DFT results

We ran GGA-PBEsol on HfNbN2 (Pmm2) and found that its density of states within about 0.2 eV of the Fermi energy is 0.533 states/eV per atom, its mean Fermi speed is 3.397 10⁵ m/s, its Voigt–Reuss–Hill shear modulus is 182.6 GPa, its Young's modulus (Voigt–Reuss–Hill average) is 452.9 GPa, its orientationally averaged unscreened plasma frequency is 4.129 eV and its direction-averaged resistivity scaling figure of merit (ρ_0λ) is 11.29 10⁻¹⁶ Ω m².